Zn4AsNBr2 (space group I-4, tetragonal) | r2SCAN shifted to the HSE06 gap | refractive index extrapolated to infinite wavelength 2.33 | optical dielectric constant 5.44 | RI at 589 nm 2.51 | long-wavelength refractive-index anisotropy 0.030 | Δn(589 nm) 0.070 | direct absorption edge (α = 1 μm⁻¹) 2.30 eV